Computed values

DFT (PBEsol) predicts that the Ti₂NbSi₆(0 0 1) surface [C222] (thickness t = 13.1 Å) has an electronic density of states near the Fermi level (within about 0.2 eV) of 0.548 states/eV per atom.

GAM gives Sr₃AgIn [Cmcm] (remark: doubtful: it includes the strain energy of another functional's geometry) a formation enthalpy of -0.07 eV per atom.

r2SCAN+SOC predicts that Ti substituting for Hf (16-fold site) in HfCr3 [C2/m] (1 in 9) has an electronic density of states near the Fermi level (within about 0.4 eV) of 0.729 states/eV per atom.

DFT (r2SCAN) predicts that the ScAu₂Si(0 0 1) surface [Cmcm] (thickness t = 3.5 Å) has an electron work function of 4.56 eV.